First-principles data

a mean-field microkinetic model on RPBE//rev-vdW-DF2 (worse than guessing on published processes) run on thermal ALD of CoAl on Al/Co-terminated CoAl(110) from Co(CH2CHCH2)(CO)3, then Al(CH3CH(CH2)CH3)3, doses: 10 Pa for 2 s then 100 Pa for 10 s, with 5 s purges (remark: this model missed its lab check; growth from the precursor alone may be false; the model has no sink for the precursor's carbon, so any that stays limits growth; no growth of CoAl; that may be false, as this functional puts deposition too far uphill) finished: net Al growth per cycle (400 °C) = 0.00 atoms/nm², net Co growth per cycle (400 °C) = 0.00 atoms/nm²